DFT results

Within r2SCAN+rVV10, a two-dimensional SnSe monolayer with the SnS-type lattice (at +2% biaxial strain, uniform polarization reversal at fixed lattice, at the transition state) (remark: not checked against measurements) is found to have a shortest tin–selenium distance for 5-coordinate tin of 2.67 angstrom and a longest Sn–Se bond length (5-fold coordinated Sn) of 3.42 angstrom.